Within HSE06 + SOC, the Ge–AlP0.5As0.5 heterointerface, (110) orientation, at the in-plane lattice constant of GaAs is found to have a band offset VBM(Ge) − VBM(AlAs0.5P0.5) of 1.43 eV, a computed band gap Eg of Ge of 0.711 eV and a computed band gap Eg of AlP0.5As0.5 of 2.00 eV.